{"formula": "InGaS2", "sg": "R3m", "case": "start: r²SCAN", "xc": "G₀W₀@r²SCAN", "min. Eg^dir (G0W0, r2SCAN start) [eV]": 2.28, "Eg,dir − Eg (G0W0 on r2SCAN) [eV]": 0.00}
{"formula": "alpha-Bi2O3", "sg": "P21/c", "xc": "r²SCAN, of the electrons alone, at long wavelengths", "real part of the refractive index": 2.430, "birefringence": 0.161, "observed": "refractive index = 2.45 (monoclinic, at 589 nm, only one index listed)"}
{"formula": "HfTi2Sb", "sg": "Cmcm", "xc": "r2SCAN", "formation energy per atom [eV per atom]": -0.40}
{"formula": "Y2FeN3", "sg": "Immm", "xc": "r2SCAN", "conduction-band density of states effective mass [m_e]": 1.10, "electron effective mass in the lightest direction [m_e]": 0.24, "electron effective mass in the heaviest direction [m_e]": 0.83, "energy separation to the next conduction band at the CBM [eV]": 0.80, "density of states effective mass of holes mdh [m_e]": 1.29, "smallest principal effective mass of holes [m_e]": 0.83}